Computed values

formula & symmetry & method & remark & E$_{mix}$ (ref. Ti$_3$C$_2$N and V$_3$C$_2$N, both Immm) [meV/atom] \\
\hline
monoclinic Ti$_2$VC$_2$N & C2/m, monoclinic & HSE03 & doubtful: the cell and its end members may not have kept one structure & 16.96 \\